Within LAK, the Hf site occupied by Al in a stack of amorphous HfO2 between two TiN(001) contacts (1-N/5-O bonded site in the amorphous HfO2, 3.2 Å from the outer electrode plane at interface 1, 8.6×10¹³ cm⁻²) (remark: one site in one model; the defect moves or rebonds away from this site; includes a wider rearrangement of the stack; not checked against measurements) is found to have a formation energy at the electrode's Fermi level (against fcc Al and hcp Hf) of 0.65 eV.

H-for-O substitution in amorphous HfO2 and amorphous SiO2 sandwiched between TiN(001) electrodes with 1.7 extra O per nm² (2.1 Å from the outermost electrode plane at interface 2 (with a-SiO2), site bonded to 1 Si and 1 Ti, 8.6×10¹³ cm⁻²) was studied in r2SCAN (remark: one site in one model; not checked against measurements), where its formation energy at the electrode's Fermi level (against H2 molecules and O2 molecules) equals 4.36 eV.